r2SCAN+rVV10//rev-vdW-DF2 predicts that HCHO/Ir(111) with 1.9 EtCp nm⁻² preadsorbed (surface cell area 1.61 nm²) (remark: the same calculation in rev-vdW-DF2 missed its lab check on clean surfaces) has an adsorption energy, with more negative values meaning stronger binding of -1.26 eV. r2SCAN+rVV10 predicts that a shorted FeCAP made of (111)-oriented Pca21 HfO<sub>2</sub> and Ru(0001) electrodes (6 cation planes thick, hcp Ru strained to fit the film, abrupt single-domain model, polarization counted from cubic fluorite, with 1/2 F added for each outermost cation at its top interface, polarized toward the top interface, at the interface that the polarization points away from) (remark: not checked against measurements) has an areal density of O(film)–Ru(electrode) contacts of 11.1 per nm², a closest O(film)···Ru(electrode) contact of 1.98 Å, a mean contact distance between the film's oxygen and the electrode's ruthenium atoms of 2.21 Å, an areal density of Hf(film)–Ru(electrode) contacts of 33.4 per nm², a closest Hf(film)···Ru(electrode) contact of 2.98 Å and a mean contact distance between the film's hafnium and the electrode's ruthenium atoms of 3.44 Å. PBE0-D3(BJ)//ωB97X-D3(BJ) gives the gas-phase ion-pair formation e⁻ + CrCp(CO)2(NO) → CrCp(CO)2⁺ + NO⁻ + e⁻ (remark: not checked against measurements; the double hybrid and the other functionals disagree) a thermochemical threshold at 0 K of 8.78 eV. LDA on r2SCAN+rVV10 geometries gives W in place of Hf at the 180° domain wall on (100) in polar orthorhombic (Pca21) HfO2 (with the tetragonal pattern reversed and the polar layers in register, charge +2, defect at (0, 0, 0) of the non-polar parent's cell, one defect per 51 Å² of wall, wall moving with oxygen crossing the cation plane) (remark: not checked against measurements; uncorrected for its images' field, which can attract the wall) a barrier to the wall stepping through the defect in the more favourable direction of 0.160 eV, a domain-wall step barrier through the defect, harder direction of 0.292 eV, an overall barrier to wall passage through the defect, lower-barrier direction of 0.289 eV and an overall DW propagation barrier across the defect site (harder direction) of 0.292 eV. rev-vdW-DF2 predicts that SiH<sub>3</sub>CH<sub>3</sub>_ad on the Si termination of tetragonal MoSi<sub>2</sub>(112) already bearing Mo adatoms at an areal density of 19.4 nm⁻² (surface cell area 1.24 nm²) (remark: an adsorbed state may be short-lived; it may split as it lands) has a q<sub>ads</sub> (Bader) of -0.58 e, an adsorbate-induced work function change of 0.20 eV and an ω<sub>max</sub> of the adsorbate (harmonic) of 3031 cm⁻¹. ωB97M-V/C-PCM//B3LYP-D4 predicts that the aqueous reaction of water with the HfO<sub>2</sub> model cluster Hf(OH)<sub>3</sub>-OHf(OH)<sub>3</sub> that breaks the Hf–O bond (hydrolysis, 1 extra explicit water, pure water) (remark: this method missed its lab check; the metal has fewer neighbors than in many solids, so may react far more easily than its film; the metal may hold too few waters; ωB97M-V's barriers on metals are below measured ones; forms with a further bridge, which can be much lower, were left out) has a ΔG‡(25 °C, largest rise from reactants or any earlier minimum) of 67.1 kJ mol⁻¹ and a log₁₀(k<sub>TST</sub>/s⁻¹) per bond (pure H₂O, 25 °C) of 1.0. ωB97X-D3(BJ) gives the gas-phase ligand exchange MoCl4 + GeH4 → MoHCl3 + GeH3Cl a reacting Mo-Cl bond length in reactant 1 of 2.22 Å, a Mayer bond index for the Mo-Cl bond that reacts in the first reactant of 1.12, a Hirshfeld atomic charge on molybdenum in reactant 1 of 0.61 e, a R_Ge–H (reacting bond in reactant 2) of 1.53 Å, a Mayer bond order in reactant 2 of the Ge–H bond involved in the reaction of 0.96 and a Hirshfeld charge of the germanium atom in the second reactant of 0.24 e. RPBE + defect scattering theory gives a defect pair of a missing Mo atom and the O interstitial in Al<sub>8</sub>Mo<sub>3</sub> [C2/m, no. 12] (Mo vacancy at the 4i site, β = 101°) (remark: not checked against measurements; only the initial slope, as a whole at.% may add far less; may not be converged with the cell's size) an orientationally averaged specific residual resistivity (dilute limit) of 16200 μΩ cm per at.%. r²SCAN gives a defect pair of the H interstitial and Li substituting for Be in wurtzite beryllium oxide (charge 0, Cs symmetry, atom: the defect's H, with 1 O and 1 Li as neighbours) an O–H–Li bond angle of 156 degrees, a d(H···O) to the closest acceptor that O–H points towards of 2.01 Å, a D···A distance (O–H···O, nearest acceptor faced by the bond) of 2.87 Å and a ∠O–H···O (nearest acceptor faced by O–H) of 148 degrees. HSE gives a defect pair of Zr substituting for Hf and Y substituting for Hf in polar orthorhombic hafnium oxide [Pca2<sub>1</sub>, no. 29] (charge +1, spin 1, about C1 symmetry, nucleus: O with 2 Hf at 2.02 to 2.12 Å and 1 Y at 2.42 Å, 2.34 Å from the atom with the most spin) (remark: the electron may be partly the host's own) an oxygen-17 hyperfine interaction tensor eigenvalue closest to zero of 7.67 MHz, a principal component of A(¹⁷O) with the second-largest magnitude of 9.02 MHz, a ¹⁷O principal hyperfine coupling constant (largest in magnitude) of -80.0 MHz and a core spin-polarisation contribution to A<sub>iso</sub>(¹⁷O) of 25.5 MHz. ωB97M-V//ωB97X-D3(BJ) predicts that the gas-phase dissociation Ru(NH2)(hfac)(CO)2⁺ → Ru(NH2)(hfac)(CO) + CO⁺ (hfac: hexafluoroacetylacetonato) (remark: not checked against measurements; a ground state's spin is unsure) has a ΔE<sub>diss</sub>(0 K) of 7.61 eV. GGA-PBEsol gives the Cu monomer on Al(111) with a quarter of the first-layer atoms replaced by Ti (remark: not checked against measurements; the adatom is metastable, as it's lower once it enters or rearranges the surface; the added element's arrangement is assumed) an E<sub>a</sub> for hopping along the fast-diffusion direction of 0.196 eV.